Calculated properties

HfZrSe₂Te₂, nanosheet, uniaxial strain of +1% parallel to the shortest primitive vector | DFT (PBE) | lattice parameter a 3.867 Å | b-axis length 6.717 Å | average nearest-neighbor distance ⟨dNN⟩ 2.765 Å | distance between the outermost atomic planes 3.726 Å | shortest bond length from Te to its first coordination sphere 2.902 Å | first-shell Te bond distance (max.) 2.914 Å
ZrGeO₄ (zirconium orthogermanate) (I-4m2, tetragonal), +4.5% (110) biaxial strain | DFT-LDA | lattice parameter a 3.778 Å | lattice parameter c 10.66 Å | calculated density 4.996 g/cm3 | average nearest-neighbor distance ⟨dNN⟩ 1.950 Å | shortest bond length from Zr to its first coordination sphere 2.028 Å | first-shell Zr bond distance (max.) 2.208 Å
BAs (boron monoarsenide) (P6₃/mmc, hexagonal), +1.5% (0001) biaxial strain | rev-vdW-DF2 | lattice parameter a 3.440 Å | lattice parameter c 7.322 Å | calculated density 3.795 g/cm3 | average nearest-neighbor distance ⟨dNN⟩ 1.986 Å | shortest bond length from B to its first coordination sphere 1.986 Å | first-shell B bond distance (max.) 1.986 Å; vs measured: unstrained BAs (zincblende, F-43m): density 5.22 g/cm³ (300 K)
ZrTiGe₂ (Amm2, orthorhombic), +2% (001) biaxial strain | DFT-LDA | lattice parameter a 7.582 Å | b-axis length 3.854 Å | lattice parameter c 4.610 Å | calculated density 7.010 g/cm3 | average nearest-neighbor distance ⟨dNN⟩ 2.668 Å | shortest bond length from Zr to its first coordination sphere 2.780 Å